Simulation summary

Formula & Space group & Case & Theory & Remark & Result \\
\hline
individual Mn atom on a free-standing 1H-WSe$_2$ membrane with a hole of one W atom and the six Se atoms bonded to it & - & initial adsorption site, periodic layer of 74 atoms per supercell & HSE06+rVV10 on r2SCAN+rVV10 geometries & - & HOMO energy relative to the vacuum level on the atom's side -5.44 eV; LUMO energy relative to the vacuum level on the atom's side -5.03 eV \\
α-Al2O3 & R-3c & vacancy of O, charge -1, spin 1/2, about C1 symmetry, nucleus: O with 4 Al at 1.84 to 1.95 Å, 3.15 Å from the atom with the most spin & HSE06 hybrid DFT & this charge is never the stable one & principal component of A(¹⁷O) with the smallest absolute value -22.9 MHz; ¹⁷O HFC principal value A$_{ii}$ (second largest in magnitude) -23.1 MHz; largest-magnitude principal value of the ¹⁷O hyperfine tensor -29.8 MHz; A$_{iso}$^core(¹⁷O) 1.18 MHz \\
Ag & Fm-3m & Ir on Ag's site & RPBE & the same calculation in PBEsol missed its lab check & trace of the relaxation volume tensor -6.6 Å³; rate of change of formation energy with (111) in-plane biaxial tensile strain 35 meV/%; formation energy change per unit tensile strain under [100] uniaxial stress 5 meV/% \\
elementary step CH$_2$CHCHC* → CHCHCHC* + H* on Si-terminated MoSi$_2$(10$\bar{1}$1) (hexagonal phase) & - & - & rev-vdW-DF2 & the barrier may be too low, as DFT didn't follow the whole path & TS C···H distance (bond cleavage) 1.74 angstrom; TS imaginary mode frequency with a frozen slab (absolute value) 685 1/cm; total net Bader charge of the adsorbed species in the TS geometry -2.69 e; ZPE correction to E$_a$,fwd -0.15 eV \\
Al at the Σ9 (114)[1-10] symmetric tilt grain boundary in bcc Mo & - & substituting for Mo, 1.19 solute atoms per nm² & LAK + Landauer transport & the same calculation in r2SCAN missed its lab check on pure metals' clean boundaries; may not be converged & additional specific resistance due to the solute -0.031 fΩ m²; Sharvin-corrected specific resistance 0.927 fΩ m²; mean probability of electron backscattering at the interface 52.4 %; G/A (Landauer) 0.5646 ×10¹⁵ S/m² \\
reaction of aqueous VO(OH)$_3$ with C$_3$H$_4$O$_4$ to form VO(C$_3$H$_2$O$_4$)(OH)(H$_2$O)$_2$ & - & ligand, in any protonation state: malonate & DLPNO-CCSD(T)/CBS//B3LYP-D4 plus ωB97M-V/SMD solvation with no outer waters & not checked against measurements, and ωB97M-V/SMD's mean absolute error on binding constants is 8.1 log units; a large T1 diagnostic & logarithm of the equilibrium constant (log_10 K) at 25 °C -1.4 \\
hydroxylated ($\bar{1}$11) surface of monoclinic ZrO$_2$, with 4.5 bridging OH groups per nm² & - & reaction C4H10O3P* + H2 → BuPO3H2 + H* at a full inhibitor layer of butylphosphonic acid (bound by BuPO3H2 + OH* → PC4H10O3* + H2O; 4.5 per nm²), surface cell area 1.33 nm², p = 10 Pa & transition-state theory on r2SCAN+rVV10 & this method missed its lab check on layers' densities and losses; an unconfirmed saddle; the reference surface relaxed to a lower form; the saddle may be that of another motion; with estimated vibrations & k$_B$ T² d ln k/dT for the reaction from the adsorbed state at 250 °C 2.77 eV; log10 of the prefactor of the reaction from the adsorbed state in s⁻¹ at 250 °C 10.6; decadic logarithm of the rate coefficient in s⁻¹ for reaction out of the adsorbed state at 250 °C -16.1; base-10 logarithm of the reactive sticking coefficient, 250 °C -29.6 \\
W & Im$\bar{3}$m, #229 & constant hydrostatic P = −2 GPa, (112)[$\bar{1}$$\bar{1}$1] shear, other σ$_{ij}$ relaxed, stress and strain referenced to the state under P alone & RPBE & - & shear stress (true) at 1.4% applied shear strain 2.09 GPa; shear stress (true) at 3.5% applied shear strain 5.08 GPa; shear stress (true) at 7% applied shear strain 9.56 GPa; shear stress (true) at 10.5% applied shear strain 13.1 GPa; shear stress (true) at 14% applied shear strain 15.6 GPa; shear stress (true) at 17.5% applied shear strain 16.4 GPa \\
adsorbed PH$_3$ on fluorinated monoclinic-phase HfO$_2$(001) with a bridging F density of 7.6 nm⁻² & - & non-dissociative adsorption, θ = 0.95 nm⁻² & rev-vdW-DF2//r2SCAN+rVV10 & not checked against measurements; one of several forms of this termination; the surface is metastable, as it has a lower form & adsorption energy E$_{ads}$ (negative = exothermic) -0.76 eV \\
a-SiO$_2$ with a surface OH coverage of 4.1 per nm² & - & reaction OH* + ethanedithiol → C2H5S2* + H2O (ethanedithiol = 1,2-ethanedithiol), surface cell area 1.45 nm², p = 10 Pa & transition-state theory on r2SCAN+rVV10 & this method missed its lab check on sticking probabilities; one patch of a glass that a learned potential made; the slab has a lower form & log10(net TOF / s⁻¹) at 150 °C, without competing reactions -11.3; log10(net TOF / s⁻¹) at 250 °C, without competing reactions -9.6; log10(net TOF / s⁻¹) at 350 °C, without competing reactions -8.4; log10(net TOF / s⁻¹) at 450 °C, without competing reactions -7.5 \\
amorphous InGaZnO$_4$ (a-InGaZnO$_4$) & - & Zn atom (bonded to 4 O; 3.95 Å from the defect) at interstitial H (charge -1; as a hydroxyl; nearest metals Zn at 2.2 Å, Zn at 2.4 Å, In at 2.8 Å, Ga at 2.9 Å and Zn at 3.1 Å) & r2SCAN meta-GGA & not checked against measurements; a learned potential made the glass; metals trap two of the electrons, and in HSE06 such forms are almost never as stable as charge +1; includes a lasting rearrangement of the glass; without the cell's charged background, about 0.2 eV higher per unit of positive charge; with the core hole its sign may differ & Zn 1s binding energy shift in the initial-state approximation, relative to the Zn mean in the pristine film 0.29 eV; Zn 1s binding energy shift in the initial-state approximation, relative to the same atom without the defect -0.29 eV \\
interstitial Cl in a non-crystalline In-Ga-Zn mixed oxide (In:Ga:Zn = 1:3:6 by moles of metal) & - & where the charge -1 state is a chloride ion with Cl bound to one Zn at 2.36 Å and another at 2.51 Å, Fermi energy at the conduction band edge, relative to half a Cl$_2$ molecule & DD-PBE0 & a learned potential made the glass; not checked against measurements; one site in one model & defect formation energy, q = -1 -1.97 eV \\